Calculated properties

ordered Sn0.25Ge0.5Si0.25O2 (Pmmm, No. 47) was studied in DFT-r2SCAN (remark: doubtful: it includes the strain energy of another functional's geometry), where its energy of mixing from Ge3SiO8 and Sn3SiO8 in the Pmmm structure equals 65.29 meV/atom.